Simulation summary

[PET-OMAD-S (machine-learned potential)] P1 Ru2 [No. 225] (remark: without LO-TO splitting): ω_max(Γ) = 379 1/cm
[PET-OMAD-S (machine-learned potential)] marcasite-type FeSe2 [Pnnm] (remark: without LO-TO splitting): ω_max(Γ) = 304 1/cm
[DFT-PBEsol] Ag1 Zn1 [No. 227] (remark: without LO-TO splitting): ω_max(Γ) = 166 1/cm
[PET-OMAD-S (machine-learned potential)] Al3 Rh1 [No. 187] (remark: without LO-TO splitting): ω_max(Γ) = 348 1/cm
[MEAM (force field)] B2 PdCu [Pm-3m], +2.4% biaxial strain in the (001) plane, other dimensions held (remark: without LO-TO splitting): ω_max(Γ) = 155 1/cm
[DFT-r2SCAN] Ru2 Ta1 Ti1 [No. 123] (remark: without LO-TO splitting): ω_max(Γ) = 252 1/cm
[PET-OMAD-S (machine-learned potential)] GeSi7 [R3m] (remark: without LO-TO splitting): ω_max(Γ) = 498 1/cm
[DFT-PBEsol] Ca2 N2 Zn1 [No. 139] (remark: without LO-TO splitting): ω_max(Γ) = 679 1/cm
[GFN1-xTB (tight binding)] InB3N4 [P-43m] (remark: without LO-TO splitting): ω_max(Γ) = 892 1/cm
[DFT-PBEsol] gamma-TiAl [No. 123], under biaxial strain of +1.5% in the (001) plane (remark: without LO-TO splitting): ω_max(Γ) = 307 1/cm
[PET-OMAD-S (machine-learned potential)] Pd2 Si2 Sr1 [No. 139] (remark: without LO-TO splitting): ω_max(Γ) = 316 1/cm
[PET-OMAD-S (machine-learned potential)] Lu [No. 194], -1% [0001] uniaxial strain (remark: without LO-TO splitting): ω_max(Γ) = 116 1/cm